First-principles data

We ran rev-vdW-DF2 on Cu(P(CH3)3)Cp adsorbed on Cu(111) (remark: this method missed its lab check on binding energies) and found that its Gibbs adsorption energy within the harmonic approximation at 200 °C and 10 Pa is 0.12 eV, its Gibbs adsorption energy within the harmonic approximation at 300 °C and 10 Pa is 0.39 eV and its Gibbs adsorption energy within the harmonic approximation at 400 °C and 10 Pa is 0.66 eV.